We ran EAM (force field) on NiAl6 (space group R-3m, rhombohedral) and found that its volume is 15.2 Å³/atom.